Simulation summary

| Formula | Symmetry | Theory | Result |
|---|---|---|---|
| rhombohedral U3N2Se2 | R-3m, no. 166 | DFT (PBE) | cell volume per atom 19.1 A^3/atom |
| triclinic Rb2Ag(CN)2 | P-1, no. 2 | DFT (r2SCAN) | magnetization M 0.00 μB per atom |